Calculated properties

Crystal, Theory, Remark, Static dielectric constant ε0
amorphous In58Ga19Sn16Ge7 oxide, DFT (r2SCAN), a learned potential made the glass, 14.502
amorphous SiO2-B2O3 (molar ratio 78:22), DFT (r2SCAN), a learned potential made the glass, 3.577
amorphous Hf60Ti40 oxide, DFT (r2SCAN), a learned potential made the glass, 20.811
amorphous S49Se27Ge13Te11, DFT (r2SCAN), a learned potential made the glass, 8.508